{"formula": "aqueous [GeCl(H2O)2]⁺", "case": "trigonal pyramidal, singlet", "xc": "ωB97M-V/SMD//B3LYP-D4 with no outer waters", "Wiberg bond order from Ge to Cl": 0.91, "Wiberg bond order from Ge to water": 0.45}